First-principles data

Crystal & Symmetry & Case & Theory & Volume [Å³ per atom] \\
\hline
orthorhombic intermetallic CaAuLi & Imm2 & at a pressure of 6 GPa & r2SCAN & 19.6 \\